DFT results

the splitting of surface-bound N₂H₄ into 2 surface-bound NH₂ fragments on the (111) face of rhodium already carrying 4.0 NH per square nanometer (cell cross-section 1.01 nm^2) was studied in rev-vdW-DF2 (remark: not checked against measurements), where its surface reaction energy ΔE, each adsorbate in its own cell equals -1.18 eV.

The etch step *MoF4 + *F → MoF5(g) (the Mo is an adatom, and takes F from the terrace) on Mo(110) with 3.6×10¹⁴ cm⁻² F adsorbed on the terrace (1.12 nm^2 surface supercell) was studied in rev-vdW-DF2//r2SCAN+rVV10 (remark: not checked against measurements; its electronic state is in doubt), where its reaction energy to the adsorbed products, before desorption equals 0.75 eV.

The reaction H* + Cl* → HCl(g) (recombinative desorption) at neighbouring atoms of two dimers in one row (Ge-H and Sn-Cl) on otherwise clean Ge(001)-2×1 (2.56 nm² cell) was studied in rev-vdW-DF2//r2SCAN+rVV10 (remark: not checked against measurements), where its energy change of reaction, final state = separated products equals 1.31 eV, its reaction energy to the adsorbed products, before desorption equals 1.02 eV and its desorption energy of the volatile product equals 0.29 eV.

Within rev-vdW-DF2, cleavage of CHCHCH* into C₂H₂* and CH* on PtSi(011) terminated by Si (axis convention b < a < c) (remark: not checked against measurements; the surface itself rearranges) is found to have a surface reaction energy ΔE, each adsorbate in its own cell of 1.35 eV.

Within ωB97M-V//r2SCAN+rVV10 with a CCSD(T) cluster correction, the reaction O-H* + BCl3 → O-BCl2* + HCl (first ligand exchange) on α-cristobalite SiO₂(101) with single silanols (one OH per surface Si) at 4.9 per nm² (periodic surface cell, 1.63 nm²) (remark: not checked against measurements; other bonds change too) is found to have an E(separated products) − E(separated reactants) of -0.69 eV, a reaction energy from separated reactants to adsorbed products, before desorption of -1.05 eV and a desorption energy of the volatile product of 0.36 eV.

Within optB88-vdW//rev-vdW-DF2, CH₃NH(a) → CH₃N(a) + H(a) on the Ir(111) facet (remark: not checked against measurements) is found to have a surface reaction energy ΔE, each adsorbate in its own cell of -0.43 eV.

AlBr₃(a) → AlBr₂(a) + Br(a) on the Al-terminated (110) face of Al₃Ti was studied in rev-vdW-DF2 (remark: this method puts whole depositions too far uphill), where its surface reaction energy ΔE, each adsorbate in its own cell equals 0.06 eV.

Within HSE06-D3(BJ)//r2SCAN+rVV10, the reaction [C4H9O]* + Ru(tmm)(CO)3 → [C4H9O]Ru(tmm)(CO)2* + CO (Ru(tmm)(CO)3 = tricarbonyl(trimethylenemethane)ruthenium) at a full inhibitor layer of butanal (bound by butanal + H* → C4H9O*; 3.0 per nm²) on hydroxylated monoclinic ZrO2(-111), with 4.5 bridging OH per nm² (1.33 nm² cell) (remark: not checked against measurements; the separated products may be too high) is found to have an E(separated products) − E(separated reactants) of 1.42 eV.

Within r2SCAN+rVV10, the reaction O-ZnEt* + O → O-Zn(CH2CH2)* + OH (hydrogen abstraction by a radical; following O-H* + ZnEt2 → O-ZnEt* + C2H6; the grafted Zn is bonded to one O and one OH of the surface) on hydroxylated (0001) surface of wurtzite-type ZnO, bearing 5.6 bridging OH groups per square nanometre (periodic surface cell, 1.08 nm²) (remark: not checked against measurements; charge probably enters the slab's conduction band, so it's sensitive to the k-mesh and method; the polar slab has an unscreened field) is found to have an E(separated products) − E(separated reactants) of -0.66 eV and a ΔE_rxn from the separated reactants to the separated products, at the most favourable site found of -0.74 eV.

the reaction SiC* → C* + Si* on Si-terminated tetragonal WSi2(112) was studied in rev-vdW-DF2 (remark: not checked against measurements; the surface itself rearranges), where its surface reaction energy ΔE, each adsorbate in its own cell equals 0.72 eV.

Within optB88-vdW//rev-vdW-DF2, the reaction SiCl2I* → SiClI* + Cl* on Ni-terminated δ-Ni2Si(100) (axes b < a < c) (remark: not checked against measurements; a bond is so stretched that an adsorbate may be little more than its pieces; an adsorbate has partly split) is found to have a surface reaction energy ΔE, each adsorbate in its own cell of -0.15 eV.

CHCOH(a) → CCOH(a) + H(a) on the Ru(10-11) facet was studied in optB88-vdW//rev-vdW-DF2 (remark: not checked against measurements), where its surface reaction energy ΔE, each adsorbate in its own cell equals -0.04 eV.

Within rev-vdW-DF2//r2SCAN+rVV10, the etch step (*Ge)2(*GeCl)GeCl → the surface without it + GeCl2(g) (GeCl2 leaving, with its neighbour's Cl) on Ge(100)-(2×1):Cl with one Cl on each dimer atom (1.28 nm^2 surface supercell) (remark: r2SCAN+rVV10 missed its lab check on desorption; for the first to leave a perfect terrace) is found to have a reaction energy with the separated products as the final state of 2.65 eV.

The reaction Si-H* + SnCl4 → Si-SnCl3* + HCl on Si(100)-(2×1):H with one H per dimer atom (simulation cell cross-section 1.18 nm²) was studied in ωB97M-V//r2SCAN+rVV10 (remark: not checked against measurements), where its E(separated products) − E(separated reactants) equals -0.38 eV.

Within RPBE//rev-vdW-DF2, the decomposition of adsorbed SiIN(CH₃)₂ to adsorbed SiN(CH₃)₂ and adsorbed I on silicon-terminated HfSi(210) (indexed with b < c < a) (remark: not checked against measurements) is found to have a surface reaction energy ΔE, each adsorbate in its own cell of -0.28 eV.

The reaction BuSH → SBu* + H* (by S-H scission; BuSH = butanethiol) on amorphous MoO3 with 4.1 OH per nm² (a model of molybdenum's native oxide) (1.46 nm² cell) was studied in HSE06-D3(BJ)//r2SCAN+rVV10 (remark: not checked against measurements; one patch of a glass that a learned potential made), where its reaction energy from the separated reactants to the adsorbed products equals -0.70 eV.